First-principles data

Task: estimate the GGA-PBEsol result for MoPdSi2 in P2_1.
Answer: mean Mo-site bond distance (CN = 13) 2.758 Å

Q: What does GGA-PBEsol give for MoNiSi2 in P2_1?
A: The mean Mo-site bond distance (CN = 13) is 2.692 Å.